First-principles data

Q: What does r²SCAN give for monoclinic Ta4CTe5 in C2/m, No. 12?
A: The bare Drude plasma energy is 2.11 eV, the unscreened plasma energy (minimum over polarisation directions) is 1.60 eV, the lowest plasmon frequency is 19.21 eV, the fraction of incident sunlight absorbed by an opaque specimen is 56 %, the VLT (10 nm film) is 34 % and the hyperbolic window width is 0.00 eV.

Task: estimate the r²SCAN result for cubic HfRuIrIn in F-43m, No. 216.
Answer: bare Drude plasma energy 1.65 eV, lowest plasmon frequency 14.31 eV, fraction of incident sunlight absorbed by an opaque specimen 49 %, VLT (10 nm film) 25 % and average imaginary part of the interband relative permittivity (800–2500 nm) 23

Task: estimate the r²SCAN result for Sr2CuAsN in P21/m.
Answer: bare Drude plasma energy 1.82 eV, unscreened plasma energy (minimum over polarisation directions) 0.52 eV, lowest plasmon frequency 1.33 eV, extent of the optically clear region above the plasmon energy 0.00 eV, fraction of incident sunlight absorbed by an opaque specimen 69 % and VLT (10 nm film) 56 %

Q: What does r²SCAN give for rhombohedral YMg2Au2Ga2 in R-3m, No. 166?
A: The bare Drude plasma energy is 5.27 eV, the unscreened plasma energy (minimum over polarisation directions) is 5.03 eV, the lowest plasmon frequency is 12.87 eV, the −ε′/ε″ (633 nm) is 0.09, the fraction of incident sunlight absorbed by an opaque specimen is 40 % and the VLT (10 nm film) is 41 %.

Task: estimate the r²SCAN result for monoclinic LaMg9Zn3 in C2/m, No. 12.
Answer: bare Drude plasma energy 4.36 eV, unscreened plasma energy (minimum over polarisation directions) 3.55 eV, lowest plasmon frequency 11.19 eV, −ε′/ε″ (633 nm) 1.0, fraction of incident sunlight absorbed by an opaque specimen 25 % and VLT (10 nm film) 19 %

Task: estimate the r²SCAN result for tetragonal La4Cu5Sb8 in P4mm, No. 99.
Answer: bare Drude plasma energy 4.42 eV, unscreened plasma energy (minimum over polarisation directions) 0.53 eV, lowest plasmon frequency 14.21 eV, fraction of incident sunlight absorbed by an opaque specimen 47 %, VLT (10 nm film) 23 % and hyperbolic window width 0.66 eV

Q: What does r²SCAN give for orthorhombic Nb14S5 in Pnma, No. 62?
A: The bare Drude plasma energy is 1.29 eV, the lowest plasmon frequency is 22.22 eV, the −ε′/ε″ (633 nm) is 0.06, the fraction of incident sunlight absorbed by an opaque specimen is 38 %, the VLT (10 nm film) is 17 % and the hyperbolic window width is 0.00 eV.

Task: estimate the r²SCAN result for hexagonal LaRh3Cu2 in P6/mmm, No. 191.
Answer: bare Drude plasma energy 3.30 eV, lowest plasmon frequency 9.36 eV, −ε′/ε″ (633 nm) 0.44, fraction of incident sunlight absorbed by an opaque specimen 34 %, VLT (10 nm film) 21 % and hyperbolic window width 0.00 eV

Task: estimate the r²SCAN result for PdIn in C2/m.
Answer: bare Drude plasma energy 5.66 eV, unscreened plasma energy (minimum over polarisation directions) 4.42 eV, lowest plasmon frequency 12.17 eV, −ε′/ε″ (633 nm) 0.70, fraction of incident sunlight absorbed by an opaque specimen 33 % and VLT (10 nm film) 37 %

Task: estimate the r²SCAN result for TaZnAl4 in Pmmm.
Answer: bare Drude plasma energy 5.64 eV, unscreened plasma energy (minimum over polarisation directions) 3.46 eV, lowest plasmon frequency 17.39 eV, fraction of incident sunlight absorbed by an opaque specimen 36 %, VLT (10 nm film) 10 % and hyperbolic window width 0.18 eV

Q: What does r²SCAN give for Sr2RhPd3As4 in P-4m2?
A: The bare Drude plasma energy is 4.00 eV, the unscreened plasma energy (minimum over polarisation directions) is 1.67 eV, the lowest plasmon frequency is 14.84 eV, the −ε′/ε″ (633 nm) is 0.57, the fraction of incident sunlight absorbed by an opaque specimen is 41 % and the VLT (10 nm film) is 46 %.

Task: estimate the r²SCAN result for YRh2Al3 in P6/mmm.
Answer: bare Drude plasma energy 4.83 eV, unscreened plasma energy (minimum over polarisation directions) 3.83 eV, lowest plasmon frequency 16.50 eV, −ε′/ε″ (633 nm) 0.42, fraction of incident sunlight absorbed by an opaque specimen 40 % and VLT (10 nm film) 43 %

Q: What does r²SCAN give for hexagonal CaCu3Ga2 in P6/mmm, No. 191?
A: The bare Drude plasma energy is 5.73 eV, the unscreened plasma energy (minimum over polarisation directions) is 5.03 eV, the lowest plasmon frequency is 13.54 eV, the −ε′/ε″ (633 nm) is 0.40, the fraction of incident sunlight absorbed by an opaque specimen is 31 % and the VLT (10 nm film) is 31 %.

Q: What does r²SCAN give for Sc3ZnN in Cmmm?
A: The bare Drude plasma energy is 1.06 eV, the unscreened plasma energy (minimum over polarisation directions) is 0.86 eV, the lowest plasmon frequency is 13.20 eV, the fraction of incident sunlight absorbed by an opaque specimen is 53 %, the VLT (10 nm film) is 28 % and the hyperbolic window width is 0.00 eV.

Task: estimate the r²SCAN result for tetragonal CaLa2Sn in P4/mmm, No. 123.
Answer: bare Drude plasma energy 3.53 eV, unscreened plasma energy (minimum over polarisation directions) 2.73 eV, lowest plasmon frequency 11.71 eV, −ε′/ε″ (633 nm) 0.17, fraction of incident sunlight absorbed by an opaque specimen 44 % and VLT (10 nm film) 31 %

Q: What does r²SCAN give for trigonal Ca2Au7Al12 in P-3, No. 147?
A: The bare Drude plasma energy is 4.54 eV, the unscreened plasma energy (minimum over polarisation directions) is 4.23 eV, the lowest plasmon frequency is 14.35 eV, the −ε′/ε″ (633 nm) is 0.41, the fraction of incident sunlight absorbed by an opaque specimen is 34 % and the VLT (10 nm film) is 24 %.

Q: What does r²SCAN give for orthorhombic Ru3PdGa4 in Pmmm, No. 47?
A: The bare Drude plasma energy is 5.09 eV, the unscreened plasma energy (minimum over polarisation directions) is 4.61 eV, the lowest plasmon frequency is 19.62 eV, the fraction of incident sunlight absorbed by an opaque specimen is 46 %, the VLT (10 nm film) is 28 % and the hyperbolic window width is 0.00 eV.

Q: What does r²SCAN give for tetragonal YNbSi in I4/mmm, No. 139?
A: The bare Drude plasma energy is 3.57 eV, the unscreened plasma energy (minimum over polarisation directions) is 2.19 eV, the lowest plasmon frequency is 16.25 eV, the fraction of incident sunlight absorbed by an opaque specimen is 45 %, the VLT (10 nm film) is 25 % and the hyperbolic window width is 0.00 eV.

Q: What does r²SCAN give for tetragonal Eu4Ir in I4_1/amd, No. 141?
A: The bare Drude plasma energy is 1.87 eV, the lowest plasmon frequency is 10.15 eV, the −ε′/ε″ (633 nm) is 0.16, the fraction of incident sunlight absorbed by an opaque specimen is 48 %, the VLT (10 nm film) is 39 % and the hyperbolic window width is 0.00 eV.

Task: estimate the r²SCAN result for monoclinic Hf6C3O2N in C2/m, No. 12.
Answer: bare Drude plasma energy 4.98 eV, unscreened plasma energy (minimum over polarisation directions) 3.79 eV, lowest plasmon frequency 19.19 eV, −ε′/ε″ (633 nm) 0.81, fraction of incident sunlight absorbed by an opaque specimen 33 % and VLT (10 nm film) 47 %

Q: What does r²SCAN give for orthorhombic Tb3Ir3Ga8 in Immm, No. 71?
A: The bare Drude plasma energy is 2.95 eV, the unscreened plasma energy (minimum over polarisation directions) is 2.17 eV, the lowest plasmon frequency is 14.57 eV, the fraction of incident sunlight absorbed by an opaque specimen is 46 %, the VLT (10 nm film) is 23 % and the hyperbolic window width is 0.00 eV.

Task: estimate the r²SCAN result for tetragonal La3Ir2B2N3 in I4/mmm, No. 139.
Answer: bare Drude plasma energy 3.23 eV, unscreened plasma energy (minimum over polarisation directions) 2.52 eV, lowest plasmon frequency 11.83 eV, fraction of incident sunlight absorbed by an opaque specimen 62 %, VLT (10 nm film) 42 % and hyperbolic window width 0.00 eV

Task: estimate the r²SCAN result for Sc2AsO2 in I4/mmm.
Answer: bare Drude plasma energy 4.95 eV, unscreened plasma energy (minimum over polarisation directions) 0.44 eV, lowest plasmon frequency 2.20 eV, extent of the optically clear region above the plasmon energy 0.34 eV, fraction of incident sunlight absorbed by an opaque specimen 47 % and VLT (10 nm film) 93 %

Task: estimate the r²SCAN result for tetragonal Y3Pd12Al in P4/mmm, No. 123.
Answer: bare Drude plasma energy 3.70 eV, unscreened plasma energy (minimum over polarisation directions) 3.23 eV, lowest plasmon frequency 9.49 eV, fraction of incident sunlight absorbed by an opaque specimen 47 %, VLT (10 nm film) 19 % and hyperbolic window width 0.00 eV